First-principles data

Q: What does BEEF-vdW give for PdTl₂ intermetallic (I4/mcm)?
A: The DOS near E_F (about ±0.4 eV) is 0.425 states/eV per atom.

Task: estimate the DFT-HSE06 result for Sb substituting for Ir in NiAs-type IrSn (P63/mmc) (8.33% Sb).
Answer: DOS near E_F (about ±0.4 eV) 0.363 states/eV per atom

Task: estimate the DFT-r2SCAN result for Cd₂HgSSe₂(100) surface (I4̄m2) (4.3 Å thick).
Answer: valence band maximum below the vacuum level 5.73 eV

Task: estimate the r2SCAN+D3(BJ) result for the (110) surface of Ag2CuAl4 (Imm2) (11.3 Å film).
Answer: work function 4.36 eV

Task: estimate the DFT-PBEsol result for a (10-10) film of BaCa₃Pd intermetallic (approximately 14 Å thick, indexed in the ordered unit cell, with Eu on the outermost Ba sites).
Answer: net magnetization 0.78 μ_B/atom

Task: estimate the r2SCAN+D3(BJ)-ATM result for lithium magnesium titanium oxide (Li₂MgTiO₄) (I4̄m2) (remark: doubtful).
Answer: electron band mass 0.80 m0

Q: What does DFT-r2SCAN give for the (010) face of Sr₂AgGa intermetallic (Amm2) (9.1 Å thick) (remark: doubtful)?
A: The DOS near E_F (about ±0.2 eV) is 0.737 states/eV per atom.

Q: What does sX-LDA give for a Zr dopant on a Ta site (site 2 of 2) in strontium tantalum oxide (SrTa₄O₁₁) (P6₃22) (site fraction 1/8) (remark: doubtful)?
A: The calculated largest energy gap near the Fermi level is 2.280 eV.

Q: What does DFT-r2SCAN give for an Au dopant on a Pt site in calcium platinum palladium boride (Ca₃Pt₆PdB₂) (C2/m) (site fraction 1/18)?
A: The a-axis length is 9.530 Å, the unit-cell parameter b is 5.508 Å, the lattice parameter c is 8.231 Å, the average distance from the dopant site to its 2 nearest neighbors is 2.371 Å and the ΔV/V (per-atom volumes) is 0.562 %.

Q: What does SG4 give for gold thallium bromide (AuTlBr₄) (C2/m) (remark: doubtful: it includes the strain energy of another functional's geometry)?
A: The E_f is -0.45 eV per atom.

Task: estimate the DFT-HSE06 result for Nb₄AlC₂As(112̄0) surface (P6̄m2) (4.8 Å thick).
Answer: DOS near E_F (about ±0.2 eV) 0.431 states/eV per atom

Q: What does DFT-r2SCAN give for the (010) face of magnesium bismuth oxide (MgBi₂O₄) (C2/m) (6.7 Å thick)?
A: The surface formation energy is 0.75 J/m^2.